DFT results

crystal & space group & theory & K_0 [GPa] \\
\hline
Sn2 Ta1 & I4/mcm & DFT-r2SCAN & 110 \\
ordered In0.5Al0.5P0.5Sb0.5 & P3m1 & DFT-PBEsol & 57 \\
LiMnCl3 & R-3 & r²SCAN+rVV10 & 37 \\
Ta2V3Mo & R-3m & DFT-PBEsol & 225 \\
ordered CdSi0.5Ge0.5P2 & I-4 & DFT-PBEsol & 79 \\
Zr4GaCo & I422 & MACE-MPA-0 (machine-learned potential) & 103 \\
Br2 Cl1 Lu1 & C2/m & r²SCAN+D3(BJ) & 12 \\
Ru2Co5Cu5 & P3m1 & PET-OMat-S (machine-learned potential) & 173 \\
ordered Ta0.375Nb0.625 & Im-3m & DFT-PBEsol & 191 \\
C6 Ca3 Mg1 & Pm & DFT-PBEsol & 70 \\
Cu3 Ga4 Ge1 Sr2 & P-4m2 & DFT-HSE06 & 62 \\
Pt2 Si2 Zn1 & C2/m & DFT-HSE06 & 161 \\
In5 Ir1 & I4/mcm & PET-OMat-S (machine-learned potential) & 65 \\
Ag1 Au1 Pd1 & C2 & EAM (force field) & 157 \\
Si2 Ti1 V2 W1 & Pm & DFT-r2SCAN & 193 \\
Y5Rh2O12 & C2/m & DFT-r2SCAN & 164 \\
C1 Hf6 N5 & C2/m & MACE-MPA-0 (machine-learned potential) & 278 \\
cubic SrSnO3 & Pm-3m & rigid-ion Morse (force field) & 155 \\
C1 Hf5 O2 Zr1 & Cm & DFT-PBEsol & 180 \\
W4Ge3Si5 & Amm2 & PET-OMat-S (machine-learned potential) & 196 \\
Mg1 Pb1 Se2 & R3m & MACE-MPA-0 (machine-learned potential) & 49 \\
La5 O12 Pb1 Si1 & C2 & DFT-r2SCAN & 131 \\
Fe3InPb2 & Cmmm & DFT-r2SCAN & 74 \\
Ti5Pd & Cmmm & DFT-PBEsol & 133 \\